Simulation summary

At the transition-state theory on rev-vdW-DF2//r²SCAN+rVV10 level, the reaction O-H* + Ir(MeCp)(chd) → O-Ir(chd)* + MeCpH (Ir(MeCp)(chd) = (1,3-cyclohexadiene)(methylcyclopentadienyl)iridium) on amorphous SiO2 surface bearing 4.1 OH groups per nm² (A = 1.45 nm², P = 10 Pa) (remark: this method missed its lab check on sticking probabilities; a lower path may exist; one patch of a glass that a learned potential made; the slab has a lower form) shows a log10 of the site-normalized net reaction rate in s⁻¹ at 150 °C, with competing channels neglected of -9.6, a log10 of the site-normalized net reaction rate in s⁻¹ at 250 °C, with competing channels neglected of -7.9, a log10 of the site-normalized net reaction rate in s⁻¹ at 350 °C, with competing channels neglected of -6.8 and a log10 of the site-normalized net reaction rate in s⁻¹ at 450 °C, with competing channels neglected of -5.9. According to transition-state theory on optB88-vdW//r²SCAN+rVV10, the reaction HfCp(OMe)3 → C8H13HfO3* + H* (by C-H scission; HfCp(OMe)3 = (cyclopentadienyl)trimethoxohafnium) on clean Cu(111) (A = 0.88 nm², P = 10 Pa) (remark: r2SCAN+rVV10 missed its lab check on sticking probabilities; assumes that the H is carried off; crowded by its periodic images) has a log10 of the site-normalized net reaction rate in s⁻¹ at 150 °C, with competing channels neglected of -5.7, a log10 of the site-normalized net reaction rate in s⁻¹ at 250 °C, with competing channels neglected of -5.3, a log10 of the site-normalized net reaction rate in s⁻¹ at 350 °C, with competing channels neglected of -5.0 and a log10 of the site-normalized net reaction rate in s⁻¹ at 450 °C, with competing channels neglected of -4.7.